CsCl-type CaHg (Pm-3m) | PBEsol + Boltzmann transport with electron-phonon scattering (remark: the same calculation in r2SCAN missed its lab check on Hall coefficients for a constant mean free path) | normal Hall coefficient at 295 K (low field, negative for n-type conduction): 0.243 ×10⁻¹⁰ m³/C | Hall mobility limited by electron-phonon scattering at T = 295 K: 2.2 cm2/V·s
substitutional N on the O site in amorphous In-Zn-O (In:Zn = 1:1), O site, original bond lengths Zn–O 1.96 Å, In–O 2.09 Å, In–O 2.14 Å, Zn–O 2.22 Å | HISS (remark: a learned potential made the glass; not checked against measurements, and a related check on crystals missed; a single hole may be bound too weakly; one site in one model; includes a lasting rearrangement of the glass) | effective electron–electron correlation energy U: 0.42 eV